Computed values

Br8 C10 N2 (P2_1/c); rVV10; K0: 13 GPa
Li1 O6 Pb2 Sc1 (P-31m); MACE-MPA-0 (machine-learned potential); K0: 123 GPa
Ni3Ag2Cu2 (C2/m); EAM (force field); K0: 115 GPa
InSbTe2 (Imma); PET-OMAD-S (machine-learned potential); K0: 45 GPa
Co1 Mn2 Ni1 Pt2 (P4mm); r²SCAN (remark: not the ground state); K0: 182 GPa
Mo5 Nb6 Ti1 (Immm); PET-OMat-S (machine-learned potential); K0: 194 GPa
VZn3 (P63/mmc); SevenNet-0 (machine-learned potential); K0: 95 GPa
V2Nb2CN (P3m1); MACE-MPA-0 (machine-learned potential); K0: 250 GPa
Pt1 Rh1 Ru6 (P-6m2); r²SCAN; K0: 326 GPa
YScTl2Se4 (P1); PET-MAD-S 1.6 (machine-learned potential); K0: 42 GPa
ZrIr3Ge4 (Pm); MACE-MPA-0 (machine-learned potential); K0: 149 GPa
Al4 Co2 Ir1 (R-3m), on the lattice of Co2NiAl4; GGA-PBEsol; K0: 205 GPa